Calculated properties

Crystal & Symmetry & Case & Functional & Remark & Result & lab value \\
\hline
Cs2AgSbBr6 & Fm-3m & on the lattice of Cs2AgSbI6 & PBE & - & conduction-band effective mass 0.28 m0 & - \\
AuInGa4Se8 & F-43m & - & r2SCAN & - & density of states N(E) averaged over approximately E_F ± 0.4 eV 0.040 states/eV per atom & - \\
MgZn2O3 & P3m1 & biaxial ε_∥ = +0.75%, (0001) plane & PBE & without LO-TO splitting & maximum zone-center phonon frequency (no LO-TO splitting) 559 1/cm & - \\
LaIrGe & I41md & - & r2SCAN+SOC & - & calculated E_gap 0.00 eV & band gap 0 eV (tI12 (LaPtSi), a metal, no gap) \\